Task: estimate the r2SCAN result for Mg_Al at the RuAl(110)/α-quartz SiO2(0001) coincidence interface with O-terminated SiO2 (1.26 nm² of interface per solute atom, surface cell ratio 10:6, relative rotation 0°, residual SiO2 strain 1.1% / -1%) (remark: not checked against measurements; an idealized interface, with no sites tried inside the SiO2; the partner has distorted; may not be fully relaxed; the host has moments that may be an artifact; the interface was relaxed in a higher electronic state; the conductor would break within itself first; the fracture surfaces are metastable; the bare oxygen-rich face may have a lower form).
Answer: ΔEFS of a substitutional solute, bulk RuAl site to RuAl fracture surface (negative if bound) -2.12 eV

Task: estimate the r2SCAN result for an O atom (bonded to 2 In, 1 Ga and 1 Zn; to 1 In, 1 Ga and 1 Zn without the defect; 2.73 Å from the defect) at an O vacancy (charge +2; the missing O was bonded to 1 In and 2 Ga; nearest metals Ga at 1.7 Å, In at 2.4 Å, Ga at 2.9 Å, Ga at 3.0 Å and In at 3.4 Å) in amorphous phase of In-Ga-Zn-O with 3:2:1 cation stoichiometry (remark: not checked against measurements; a learned potential made the glass; includes a lasting rearrangement of the glass; without the cell's charged background, about 0.2 eV higher per unit of positive charge; with the core hole its sign may differ).
Answer: ΔEB(O 1s, initial state) with respect to the pristine-film O average 0.13 eV and O 1s binding energy shift without final-state effects, relative to the same atom in the absence of the defect 0.34 eV

Q: What does ωB97M-V//ωB97X-D3(BJ) give for the gas-phase dissociation AsCl2(hmds)⁺ → AsCl2 + hmds⁺ (rearranged) (hmds: bis(trimethylsilyl)amido) (remark: not checked against measurements)?
A: The dissociation energy at 0 K is 0.17 eV.

Q: What does r2SCAN+rVV10 give for wurtzite GaN with Zn on 8.33% of the cation sites and Si on 8.33% of the cation sites ((0001) film at +2% biaxial strain, one quasi-random Ga40Zn4Si4N48 cell, uniform polarization reversal through the layered hexagonal structure) (remark: not checked against measurements)?
A: The ferroelectric switching barrier is 460.0 meV per formula unit, the energy of the switched state referenced to the as-built state, dopants staying on the same sites is 0.6 meV per formula unit and the Ps along c (ΔP/2) is 128.2 μC cm⁻².

Q: What does B2GP-PLYP-D3(BJ)//ωB97X-D3(BJ) give for the gas-phase dissociative ionization e⁻ + AsMe2(SiMe3) → AsMe(SiMe3)⁺ (rearranged) + CH3 + 2 e⁻ (remark: not checked against measurements)?
A: The Eth (thermochemical, 0 K) is 9.84 eV.

Q: What does rev-vdW-DF2 give for the reaction Hf(HN(CH3)2)CpN* → HfCpN* + HN(CH3)2* on Hf/N-terminated HfN(100) (remark: this method missed its lab check)?
A: The reaction barrier measured from the adsorbed reactant is 0.42 eV.

Task: estimate the HISS result for the aluminum self-interstitial in α-alumina (total spin moment of 0 μB in the +3 charge state and 1 μB in the +2 charge state) (remark: one charge is never the lowest (negative U)).
Answer: mass-weighted lattice relaxation ΔQ between the +3 and +2 charge states 2.87 amu^½ Å and largest single-atom relaxation between charge states +3 and +2 0.30 Å

Task: estimate the LAK on r2SCAN geometries result for an O atom (bonded to 1 In and 3 Zn; 2.95 Å from the defect) at an O vacancy holding one H (charge -1; as H on metal; the missing O was bonded to 1 Ga and 2 Zn; nearest metals Ga at 1.6 Å, Zn at 1.7 Å, Zn at 2.3 Å, Zn at 3.1 Å and Zn at 3.2 Å) in amorphous phase of In-Ga-Zn-O with 1:1:4 cation stoichiometry (remark: such values missed their lab check; a learned potential made the glass; metals trap two of the electrons, and in HSE06 such forms are almost never as stable as charge +1; the sign means little, as η is near 1).
Answer: ¹⁷O quadrupolar coupling constant C_Q 2.14 MHz

Task: estimate the ωB97M-V/C-PCM//B3LYP-D4 result for Si–O scission (cluster: Si(CH3)2(OH)-OSi(OH)3, model for: low-k SiCOH, etchant: aq. HF with H3O⁺) (3 additional explicit water molecules, 1 M preassociated etchant, direct pathway without adduct formation) (remark: this method missed its lab check).
Answer: Gibbs free energy of association of the separated reactants into the reactant complex at 25 °C 11.5 kJ/mol

Q: What does RPBE//r2SCAN+rVV10 give for the reaction In* + 3 F* + NMe3(g) → In vacancy + InF3(NMe3)(g) at a top In atom (originally bonded to 3 O and 3 F) on fluorinated bixbyite In2O3(111) with 3.4 F/nm² (simulation cell with a 1.78 nm² cross-section parallel to the surface) (remark: not checked against measurements)?
A: The net reaction energy per atom removed is 2.68 eV.

Q: What does ωB97X-D3(BJ) give for the reactant-side complex (gas-phase ligand exchange, Nb(CH3)3Cl2 + Zn(C2H5)2 → Nb(C2H5)(CH3)2Cl2 + Zn(C2H5)(CH3)) (multiplicity = 1)?
A: The d(Nb–C) for the bond broken by the reaction is 2.13 Å, the Nb–C Mayer BO (bond cleaved in the reaction) is 1.13, the d(Zn–C) for the bond broken by the reaction is 1.96 Å, the Zn–C Mayer BO (bond cleaved in the reaction) is 0.96, the d(Nb–C) for the bond formed by the reaction is 4.00 Å and the Mayer bond index of the Nb-C bond that the reaction creates is 0.00.

Q: What does r2SCAN+rVV10//rev-vdW-DF2 give for MoF5(ads) → MoF4(ads) + F(ads) on Mo(110) at a CH3 precoverage of 7.1 nm⁻² (1.12 nm² of surface per periodic cell) (remark: the same calculation in rev-vdW-DF2 missed its lab check on clean surfaces' barriers; the barrier may be too high, as the path starts above the reactants' lowest state)?
A: The transition-state energy referenced to the vapour-phase reactant is -2.63 eV and the transition-state energy relative to that on the clean surface, both referenced to the gas phase is 1.81 eV.

Task: estimate the r2SCAN result for yttrium substituting for hafnium complexed with an oxygen-site vacancy in m-hafnium oxide (at the O site with 3 Hf neighbors (average distance 2.08 Å), spin moment 0 μB in the -1 charge state and 1 μB in the -2 charge state) (remark: the pair isn't bound at some charges; one charge would lose its carrier to a band; such values missed their lab check).
Answer: relaxation energy in charge state -1, from the equilibrium geometry of charge state -2 0.74 eV, Huang–Rhys S of the final charge state -1 after a vertical transition at the geometry of charge state -2 18, effective vibrational energy ħΩ of the charge -1 state along the -1/-2 configuration coordinate 32 meV and effective vibrational energy ħΩ of the charge -2 state along the -1/-2 configuration coordinate 29 meV

Task: estimate the PBEsol on r2SCAN geometries result for dissolved W in TaN [P-62m] (rich limits set by the pure elements or spontaneous vacancies, ignoring other compounds) (remark: the same calculation in r2SCAN missed its lab check; may not be converged with the cell's size; this route is in doubt).
Answer: equilibrium activation energy for diffusion by the Ta vacancy mechanism, relative to its most stable site (Ta-rich limit) 7.03 eV and activation energy for Ta-vacancy-mediated diffusion at equilibrium under N-rich conditions, referenced to the most stable site 4.34 eV

Task: estimate the rev-vdW-DF2 result for the band of the bend of OH bonded to two Zr (the 3rd highest in wavenumber of 4 such; 3 modes per cell) at the reacting site after the step O-H* + MoO2Cl2 → O-MoO2Cl* + HCl on hydroxylated (001) face of monoclinic-phase ZrO2 with bridge-bonded OH at an areal density of 7.5 nm⁻² (cell covering 1.1 square nanometres) (remark: such values missed their lab check in r2SCAN+rVV10; the product may have lower forms).
Answer: harmonic band position averaged over modes with intensities as weights 728 cm-1

Q: What does binary-encounter-Bethe (BEB) theory on Hartree-Fock orbitals with an ωB97M-V threshold give for gaseous Mo(NCMe)2 (name: bis(acetonitrile)molybdenum) (remark: not checked against measurements)?
A: The electron-impact ionisation rate coefficient for Maxwellian electrons at kT = 2 eV is 7e-16 m³/s, the electron-impact ionisation rate coefficient for Maxwellian electrons at kT = 3 eV is 4.5e-15 m³/s, the electron-impact ionisation rate coefficient for Maxwellian electrons at kT = 5 eV is 2.5e-14 m³/s and the electron-impact ionisation rate coefficient for Maxwellian electrons at kT = 10 eV is 1.2e-13 m³/s.